Within r2SCAN+rVV10, a free-standing cubic (P-43m) HfO2(111) slab with 5 cation layers (bare, held to its symmetry) (remark: this method missed its lab check; keeps its phase only while its symmetry is held) is found to have a change from the bulk in the spacing between cation layers 1 and 2 (counted from the face with the higher vacuum level) of -1.7 %, a change from the bulk in the spacing between cation layers 2 and 3 (counted from the face with the higher vacuum level) of 0.1 %, a change from the bulk in the spacing between cation layers 3 and 4 (counted from the face with the higher vacuum level) of 0.0 % and a change from the bulk in the spacing between cation layers 4 and 5 (counted from the face with the higher vacuum level) of -1.8 %.

Within r2SCAN+rVV10, a free-standing (110) film of 3 cation layers cut from polar orthorhombic (Pca21) ZrO2 (polar axis c, bare) (remark: this method missed its lab check; the film left that phase as it relaxed, and what it became depends on the search) is found to have a change from the bulk in the spacing between cation layers 1 and 2 (counted from the surface, mean of both faces) of -7.2 %.

an unsupported 8-cation-layer Hf0.5Zr0.5O2 (110) slab cleaved from the monoclinic P21/c phase (Hf and Zr in alternate planes, with 5 H2O taken up on each face per 38 Å² cell) was studied in r2SCAN+rVV10 (remark: not checked against measurements; some molecules are loosely bound and turn easily; sensitive to the arrangement of H), where its change from the bulk in the spacing between cation layers 1 and 2 (counted from the face with the higher vacuum level) equals 2.0 %, its change from the bulk in the spacing between cation layers 2 and 3 (counted from the face with the higher vacuum level) equals -1.2 %, its change from the bulk in the spacing between cation layers 3 and 4 (counted from the face with the higher vacuum level) equals 1.6 %, its change from the bulk in the spacing between cation layers 4 and 5 (counted from the face with the higher vacuum level) equals -0.7 %, its change from the bulk in the spacing between cation layers 5 and 6 (counted from the face with the higher vacuum level) equals 1.6 % and its change from the bulk in the spacing between cation layers 6 and 7 (counted from the face with the higher vacuum level) equals -1.6 %.